First-principles data

| Crystal | Symmetry | System | Method | Remark | Result |
|---|---|---|---|---|---|
| NO$_2$SrTa | No. 46 | -4.5% biaxial strain parallel to (001) | SevenNet-l3i5 (machine-learned potential) | - | elastic strain energy 62.28 meV atom⁻¹; mean in-plane normal stress in the tension-positive convention -14.55 GPa |
| lanthanum nickel palladium nitride La$_4$NiPdN$_4$ | No. 65 | +2.4% biaxial strain parallel to (001) | PET-OMat-S (machine-learned potential) | - | elastic strain energy 12.61 meV atom⁻¹; mean in-plane normal stress in the tension-positive convention 4.555 GPa |
| CdHgSSe | No. 156 | -0.8% biaxial strain parallel to (0001) | TPSS | - | elastic strain energy 0.918 meV atom⁻¹; mean in-plane normal stress in the tension-positive convention -0.630 GPa |
| indium lead antimonide InPbSb | No. 186 | biaxially strained by +3% in the (0001) plane, cell otherwise fixed | PET-OMAD-S (machine-learned potential) | - | elastic strain energy 11.71 meV atom⁻¹; mean in-plane normal stress in the tension-positive convention 1.924 GPa |
| Pd$_2$Pt$_2$Al intermetallic | No. 139 | uniaxial [100] strain of +2% | EAM (force field) | - | elastic strain energy 2.907 meV atom⁻¹; uniaxial stress σ (positive in tension) 2.934 GPa |
| MnFe intermetallic | No. 65 | -2.4% biaxial strain parallel to (010) | MEAM (force field) | - | elastic strain energy 6.537 meV atom⁻¹; mean in-plane normal stress in the tension-positive convention -3.873 GPa |
| Sr2Ag2PSb | P-6m2 | +4.5% biaxial strain in the (10-10) plane | HSE12s+SOC | - | elastic strain energy 27.39 meV atom⁻¹; mean in-plane normal stress in the tension-positive convention 3.432 GPa |
| AgAuK$_2$P$_2$Rb$_2$ | No. 6 | -0.75% biaxial strain parallel to (010) | DFT (r2SCAN) | - | elastic strain energy 0.535 meV atom⁻¹; mean in-plane normal stress in the tension-positive convention -0.372 GPa |
| Hf3Mn2Pd | P4/mmm | +1% biaxial strain in the (110) plane | SevenNet-0 (machine-learned potential) | - | elastic strain energy 1.645 meV atom⁻¹; mean in-plane normal stress in the tension-positive convention 1.572 GPa |
| chromium vanadium tungsten nitride CrV$_2$WN$_4$ | No. 187 | uniaxial [0001] strain of -3% | PET-OMat-S (machine-learned potential) | - | elastic strain energy 19.00 meV atom⁻¹; uniaxial stress σ (positive in tension) -22.85 GPa |
| LuGa$_2$Al$_2$ intermetallic | No. 139 | +1% biaxial strain parallel to (001) | r2SCAN-L | doubtful | elastic strain energy 1.486 meV atom⁻¹ |
| C3H6N8 | P-1 | +1% biaxial strain in the (001) plane | r2SCAN+D4 | - | elastic strain energy 0.223 meV atom⁻¹; mean in-plane normal stress in the tension-positive convention 0.400 GPa |